dissociation of adsorbed SiH2I2 into adsorbed SiHI2 and H on the Cl-covered, Si-terminated TaSi2(10-12) surface (9.2 Cl nm⁻²), A = 1.53 nm² by optB88-vdW//rev-vdW-DF2 (remark: the same calculation in rev-vdW-DF2 missed its lab check on clean surfaces' barriers; the surface itself rearranges; the layer rearranges into a lower form than its reference; it may split as it lands; the layer has a lower arrangement that the search missed; counts from the reactant's rearranged layer; the top may be too high, as its layer is in a higher form than the reactant's; may include a further rebuilding of the surface; the layer is metastable) => activation barrier relative to the adsorbed reactant 2.00 eV
amorphous In-Ga-Zn oxide (In:Ga:Zn = 1:1:2), Zn atom (bonded to 4 O; 3.65 Å from the defect) at an O vacancy with one H 2.4 Å away (charge -1; as H on metal; the missing O was bonded to 1 In, 1 Ga and 2 Zn; the metals nearest to the vacant site are Zn at 1.5 Å, Zn at 1.6 Å, In at 2.0 Å, Ga at 3.0 Å and Ga at 3.6 Å) by LAK on r2SCAN geometries (remark: such values missed their lab check; a learned potential made the glass; it may ionize in a larger cell; metals trap two of the electrons, and in HSE06 such forms are almost never as stable as charge +1; includes a lasting rearrangement of the glass) => ⁶⁷Zn quadrupolar coupling constant C_Q 24.8 MHz
Ru(0001), with a quarter layer of O in hcp hollows (2×2), surface Ru atom (bonded to O and 9 Ru, and to Ti of the adsorbate; 1.2 Å below the adsorbate-free surface's top heavy atom) beside intact adsorbed TiBr4, coverage 0.99 per nm² by r2SCAN on r2SCAN+rVV10 geometries (remark: partly dissociated, with a bond stretched by over 18%; at best metastable, as a reacted form is lower; a bond of the surface opens) => ground-state partial charge on Ru from Bader analysis 0.03 e, Q_Bader of Ru (final state, incl. core-hole charge) -0.26 e
surface reaction Al(CH3)BrCl* → AlBrCl* + CH3* over Al-terminated D0_23-ZrAl3(110) by harmonic transition-state theory on rev-vdW-DF2 (remark: this method missed its lab check on barriers) => log₁₀ of the forward rate constant kf (s⁻¹) at 200 °C 8.8, log₁₀ of the forward rate constant kf (s⁻¹) at 300 °C 9.4, log₁₀ of the forward rate constant kf (s⁻¹) at 400 °C 9.8, log10 of the reverse rate constant in s⁻¹ at 300 °C, per site at unit coverages 11.6, log10 of the reactive uptake coefficient per gas-surface collision at T = 300 °C 0.0